Simulation summary

ZrNb2N (space group P4/nmm, no. 129) was studied in linear response in r2SCAN, where its electron-phonon coupling strength equals 1.02. Within r2SCAN, cubic double perovskite Sr2AlNbO6 is found to have an E_form of -3.29 eV/atom. Within Boltzmann equation in PET-MAD, on a structure that the potential relaxed and DFT didn't, Pb7TiO16 (space group P-1, no. 2) (temperature: 300) is found to have a mean LTC at 300 K (phonon Boltzmann equation, machine-learned force field) of 4.16 W m⁻¹ K⁻¹, a κ_ph at 300 K along the most thermally conductive direction, from the BTE using a machine learning potential (MLP) of 4.57 W m⁻¹ K⁻¹, a smallest eigenvalue of κ_lat (ML potential, phonon BTE, T = 300 K) of 3.60 W m⁻¹ K⁻¹, a lattice thermal conductivity anisotropy ratio κ_max/κ_min at 300 K (BTE, machine-learned potential) of 1.27, an isotopically pure mean κ_L at 300 K (MLIP, BTE) of 4.17 W m⁻¹ K⁻¹ and an average phonon linewidth-to-frequency ratio at 300 K from the Boltzmann transport equation with a machine-learned interatomic potential of 2.07 %. Bi3O3S (space group R-3, no. 148) was studied in r2SCAN, where its cell volume per atom equals 20.2 Å3/atom. Within HSE06, with r2SCAN's spin-orbit correction, AlGeTe (space group R-3m) (wavelength: 940, thickness: 800, diameter: 10, bias: 2.8, gap: HSE06, bands: hse06) is found to have a calculated photodiode E_g of 1.21 eV. Within PBEsol, YZr2N3 (space group P4/nmm, no. 129) is found to have an Allen–Dynes logarithmic average frequency of 29.7 meV, a clean-limit London penetration depth of 42 nm, a ξ_0 (clean limit) of 94 nm, a relative spread of the superconducting gap Δ_k across the Fermi surface of 87 % and a twice the first moment of the Eliashberg function α²F(ω) of 979 meV². Within r2SCAN, Fe5Co4Al (space group Amm2) is found to have a max. atomic moment of 3.01 μ_B, a spontaneous magnetization of 2.01 T, a magnitude of the spin polarization at the Fermi level of 18 % and a lowest energy among non-FM spin configurations, referenced to FM of 44 meV per magnetic atom. Within r2SCAN, Er2SiO4Se (space group Pbcm, no. 57) is found to have a modulus of elasticity in shear of 71 GPa and a modulus of elasticity of 180 GPa. Within r2SCAN, the (101) face of Zn3TiVN5 (space group P2_1, no. 4) is found to have an ionization potential of 5.21 eV. LiAlSi7As2 (space group P3m1, no. 156) was studied in r2SCAN, where its modulus of elasticity in shear equals 40 GPa and its modulus of elasticity equals 100 GPa. CoTe2 (space group Pnma, no. 62) was studied in r2SCAN, where its B_0 equals 66 GPa. The (12-35) face of SbPo2Te2 (space group R-3m, no. 166) was studied in r2SCAN+rVV10, where its work function φ equals 4.51 eV. La2Rh5PdB4 (space group Pmmm, no. 47) (spin-orbit: if heavy) was studied in anisotropic Eliashberg theory in r2SCAN, where its r2SCAN superconducting critical temperature from the anisotropic Eliashberg equations with any spin–orbit coupling (SOC) correction applied equals 2.8 K. KGeNbO5 (space group Pna2_1, no. 33) was studied in r2SCAN+rVV10, where its maximum acousto-optical figure of merit n⁶p²/(ρv³) for longitudinal sound waves equals 2.61 10⁻¹⁵ s³/kg, its maximum Brillouin figure of merit n⁷p²/(ρv) equals 187 10⁻⁹ m² s/kg, its pressure derivative of the average refractive index (dn/dP) equals 6.54 10⁻³ per GPa and its max. stress optical coefficient (SOC) equals 8.54 per TPa. HgIn2Te4 (space group P-42c, no. 112) (temperature: 600, bands: hse06, carriers: holes, doping: 19) was studied in AMSET without the carriers' screening of phonons (r2SCAN's bands fitted to HSE06's, with spin-orbit coupling), where its hole mobility at 600 K (AMSET) equals 17 cm²/(V s), its hole drift mobility along the second-best axis at T = 600 K from AMSET equals 17 cm²/(V s), its fraction of hole scattering due to polar phonons in the pure crystal at 600 K equals 92 %, its inverse hole lifetime due to polar phonons in the impurity-free crystal at 600 K equals 131.1 per ps, its hole drift mobility μ computed using AMSET at a carrier density of 10¹⁹ cm⁻³ and 600 K equals 15 cm²/(V s) and its AMSET-predicted p-type electrical conductivity at a carrier density of 10¹⁹ cm⁻³ and T = 600 K equals 24 S/cm. Within r2SCAN, the (12-32) face of Sc3GaO6 (space group R-3, no. 148) is found to have an E_surf of 1.57 J/m2.